We ran r2SCAN molecular dynamics on the recoil ejection of HfBr3 from the surface of amorphous HfO₂ with 6.7 OH per 100 Å², then with 6.7 OH per 100 Å² replaced by Br (kick along the outward normal to the group HfBr3 as a whole with ligands that it shared with its neighbours, which has 2 Hf-O and 1 Br-Hf bonds to the surface and whose Hf lies 2.07 Å below the highest atom, 1.19 nm² cell at 0 K) (remark: not checked against measurements; it probably comes clear as an ion, and the cost of making it neutral is counted; a learned potential made the glass) and found that its estimated kinetic energy of outward center-of-mass motion of escaped HfBr₃O for a recoil of 10.58 eV is 0.27 eV.